| compound | symmetry | case | functional | remark | result |
|---|---|---|---|---|---|
| hcp Al | - | +1.6% strain applied along the [0001] axis | vdW-DF2 | without LO-TO splitting | ω_max(Γ) 248 cm^-1 |
| Na₃ClF₂ | P3̄m1 | - | B1WC | without LO-TO splitting | ω_max(Γ) 323 cm^-1 |
| GaTaAs | P4/nmm | - | r²SCAN+SOC | - | average volume per atom 16.9 Å³ per atom |
| Ga3AlN2P2 | P3m1 | +0.75% uniaxial strain along [11-20] | PBEsol | - | average volume per atom 15.5 Å³ per atom |
| Pb₂Mn | I4/mcm | - | HSE06 | - | average volume per atom 25.9 Å³ per atom |
| FePd3Al4 | P4/mmm | - | SevenNet-0 (machine-learned potential) | without LO-TO splitting | ω_max(Γ) 336 cm^-1 |
| RbCsSe | F4̄3m | fixed CsRbTe cell | LDA | - | calculated direct band gap 1.780 eV |
| CsRbCa2P2 | P4mm | - | PET-MAD-S 1.6 (machine-learned potential) | without LO-TO splitting | ω_max(Γ) 247 cm^-1 |
| Au₃Rb₂KCs₃Br₃ | Cm | - | MS-B86bl | doubtful | hole conductivity effective mass (directional harmonic mean) 4.800 m_0 |
| MoNb | Fd3̄m | - | LAK | - | calculated band gap 0.00 eV |
| IrCo₃Ge₄ | Pm | - | PBEsol | - | electronic density of states near the Fermi level (within about 0.4 eV) 0.681 states/eV per atom; shear modulus (VRH average) 77.11 GPa; Hill-averaged Young's modulus 202.7 GPa; maximum phonon frequency at Γ (simulation cell) 307.1 cm^-1; energy of mixing ΔE_mix (reference states: CoGe and IrGe, both in space group Pnma) 1.591 meV per atom; Voigt-Reuss-Hill Poisson ratio ν_VRH 0.315 |
| Sc₂YLi₃S₃Te₃ | P31m | - | PBEsol | - | calculated band gap 1.09 eV |